DFT results

According to r²SCAN+SOC, conduction electrons in Ag2ZrTeO6 (R-3, #148) has a highest power factor over relaxation time (with a coefficient of at least 100 microvolt per K, 300 K) of 8.4 ×10¹⁰ W/(m K² s).

According to r2SCAN meta-GGA, NaY3SiS7 (P6_3, #173) (T = 600 K) has a frequency below which heat is carried in 100 nm grains (50%) of 53 cm-1 and a frequency below which heat is carried in 100 nm grains (90%) of 153 cm-1.

At the HSE06+SOC level, ilmenite-type CuVO3 (R-3, #148) shows a undoped Seebeck coefficient with scattering by density of states (900 K) of -473 μV/K.

At the r2SCAN meta-GGA level, Rb2UO2Cl4·2H2O (P-1, #2) shows a rms displacement at 298 K (Rb, a) of 0.208 Å, a rms displacement at 298 K (Rb, b) of 0.207 Å, a rms displacement at 298 K (Rb, c) of 0.174 Å, a rms displacement at 298 K (U, a) of 0.158 Å, a rms displacement at 298 K (U, b) of 0.174 Å and a rms displacement at 298 K (U, c) of 0.150 Å.

At the r²SCAN+rVV10 level, BaAl2S4 (barium thioaluminate) (P4/nbm, #125) shows a rms displacement along one axis at 298 K (Ba) of 0.114 Å, a rms displacement along one axis at 298 K (Al) of 0.099 Å and a rms displacement along one axis at 298 K (S) of 0.105 Å.

At the r²SCAN+SOC level, conduction electrons in ordered Bi2Te2.5Se0.5 (C2/m, #12) (remark: The undoped crystal's own electrons and holes change the coefficient by 10 μV/K or more up to 10²⁰ per cm³ at 300 K, up to 10²⁰ at 600 K and up to 10²¹ at 900 K, and the second set's often at heavier doping and lower temperature too. Those values hang on the overlap, and on giving electrons and holes the same relaxation time. r2SCAN can close a real gap. HSE06 gives these bands no gap) shows a Seebeck coefficient at 900 K (doping 1e+18 per cm³) of -48 μV/K, a Seebeck coefficient at 900 K (doping 1e+19 per cm³) of -48 μV/K, a Seebeck coefficient at 900 K (doping 1e+20 per cm³) of -53 μV/K and a Seebeck coefficient at 900 K (doping 1e+21 per cm³) of -68 μV/K.

According to r2SCAN meta-GGA, YCuZnP2 (P3m1) (remark: signs depend on the cell's orientation) has a piezoelectric stress coefficient (e15) of 0.42 C/m², a piezoelectric stress coefficient (e22) of -0.15 C/m², a piezoelectric stress coefficient (e31) of 0.00 C/m² and a piezoelectric stress coefficient (e33) of -0.05 C/m².

According to r²SCAN+U, SrMoF5 (C2/c, #15) has a formation energy of -3.40 eV per atom.